Calculated properties

bare Cu(111) against SiOCH (modelled by methylated amorphous SiO₂ with 2.8 Si-CH₃ and 1.4 OH per nm²), initial uptake of bis(ethylcyclopentadienyl)ruthenium after the inhibitor CF3COOH (100 Pa; a layer with a one-molecule gap in each cell wherever it stays), P_prec = 10 Pa / transition-state theory on r²SCAN+rVV10 (no better than guessing on published processes) (remark: this method missed its lab check on sticking probabilities; first steps on ideal surfaces, not a film's selectivity; one patch of a glass that a learned potential made; the slab may have a lower form; this approach missed its lab check on selectivity; uptake on Cu(111) is rough; uptake on SiOCH may be too high) / log10 of the uptake rate on Cu(111) over that on SiOCH (250 °C) 10.7 / log10 of the uptake rate on Cu(111) over that on SiOCH (350 °C) 8.3